Computed values

| Compound | Space group | System | experiment | Functional | Remark | Result |
|---|---|---|---|---|---|---|
| AlTi3C | R-3m, No. 166 | P_C center, 1-in-7 replacement | - | DFT-r2SCAN | - | density of states within about 0.4 eV of the Fermi energy 0.695 states/eV per atom |
| Cd4Te3S | P-43m, No. 215 | - | - | DFT-PBEsol | - | me* 0.06 m₀ |
| theta-Al2O3 | - | (001) surface, 5.5 Å slab | bulk Al2O3 (hR10, R-3c): band gap = 8.7 eV (ceramic, >99% purity) | HSE06@PBE | - | computed minimum direct energy gap 4.740 eV |
| In2ScGaO6 | R3, No. 146 | - | - | DFT-PBEsol | - | formation energy per atom -2.20 eV atom⁻¹ |
| Li2NaRbO2 | Pmn21, No. 31 | - | - | DFT-PBEsol | - | unit-cell parameter a 3.434 angstrom; unit-cell parameter b 6.104 angstrom; unit-cell edge length c 8.977 angstrom; density 2.724 g/cm³; mean nearest-neighbor separation 2.100 angstrom; shortest interatomic distance 1.839 angstrom |
| Si3Ge3N8 | Pm | - | - | DFT-PBEsol | - | density 4.316 g/cm³; mean nearest-neighbor separation 1.762 angstrom; unit-cell parameter a 7.813 angstrom; unit-cell parameter b 2.994 angstrom; unit-cell edge length c 7.845 angstrom; conventional-cell β 119.7 degrees |
| Ga4PN2As | Pmm2, No. 25 | - | - | DFT-PBE | - | mean N–neighbor distance (4 nearest neighbors) 2.076 angstrom |
| KCsTe3 | Cmc21, No. 36 | (110) surface, 20.8 Å slab | - | PBE+D3 | - | VBM depth below vacuum 4.29 eV |
| Sb2POCl | P4/nmm, No. 129 | (100) surface, 5.8 Å slab | - | PBE+D3(BJ) | - | density of states within about 0.2 eV of the Fermi energy 0.184 states/eV per atom |
| BaSi2 | I41/amd, No. 141 | (110) surface, 5.0 Å slab | - | PET-MAD-S 1.6 (machine-learned potential) | - | γ_surf 0.56 J/m^2 |
| CdMg3Li4 | R-3m, No. 166 | V_Li⁰ center (next to 1 Cd, 6 Li and 7 Mg), 32-atom supercell, referenced to the pure elements | - | PET-MAD-S 1.6 (machine-learned potential) | - | formation energy E_f 0.80 eV |
| β-tin Si | I41/amd, No. 141 | (110) surface, 6.7 Å slab | - | DFT-PBEsol | - | density of states within about 0.2 eV of the Fermi energy 0.446 states/eV per atom |
| Al3Ga3Sb2P4 | Cm, No. 8 | - | - | DFT-PBE | doubtful: it includes the strain energy of another functional's geometry | formation energy per atom -0.37 eV atom⁻¹ |
| BiPb2Sr2As2Cl3 | Cm, No. 8 | - | - | DFT-PBE | - | density 5.650 g/cm³; mean nearest-neighbor separation 2.902 angstrom; unit-cell parameter a 16.59 angstrom; unit-cell parameter b 4.519 angstrom; unit-cell edge length c 8.776 angstrom; conventional-cell β 109.5 degrees |
| Sb2Te3 | Immm | (010) surface, 9.4 Å film | Sb2Te3 (R-3m): work function = 4.45 eV (bulk material value) | PBE+D3(BJ) | - | work function φ 4.17 eV |
| ZrHfSe4 | P-3m1, No. 164 | Cl_Se center (site 4 of 4), 1-in-24 replacement | - | PBE+D3(BJ) | - | unit-cell parameter a 3.713 angstrom; unit-cell edge length c 24.27 angstrom; avg. dopant–NN distance (3 neighbors) 2.692 angstrom; atomic volume change ΔΩ/Ω0 -0.567 % |